Q: What does r²SCAN give for MgCdSSe (R3m) (-0.75% biaxial strain in the (0001) plane)?
A: The calculated band gap is 1.86 eV.

Q: What does GGA-PBEsol give for Zn2SnGe2O8 (C2/m)?
A: The calculated band gap is 1.76 eV.

Q: What does optPBE-vdW give for magnesite (MgCO3)?
A: The calculated band gap is 5.03 eV.

Task: estimate the B1WC result for c-BP (+2% uniaxial strain along [110], other dimensions held).
Answer: calculated band gap 1.89 eV
Measurements on unstrained BP (adamantine, F-43m) find a band gap of 2.0 eV (300 K).